Lu3ScO6 (R-3, no. 148) by HSE06 hybrid DFT → calculated maximum gap around the Fermi energy 5.910 eV, calculated energy separation between the highest filled and lowest empty states 5.910 eV
Cs2BeO2 (C2/m, no. 12) by HSE06 hybrid DFT → lattice constant a 12.47 Å, lattice parameter b 5.984 Å, unit-cell edge length c 8.645 Å, mass density 4.344 g/cc, mean nearest-neighbor separation 2.052 Å, lattice parameter β (conventional cell) 133.3 °
MgPbF6 (R-3, no. 148), Sn at the Pb position, 1/4 substitution by DFT (PBEsol) → substitutional energy -3.08 eV
(1 0 0)-oriented KLiZnO2 surface (C2/m, no. 12), slab thickness = 9.3 Å by HISS (remark: doubtful: it includes the strain energy of another functional's geometry) → specific surface energy 0.62 J/m^2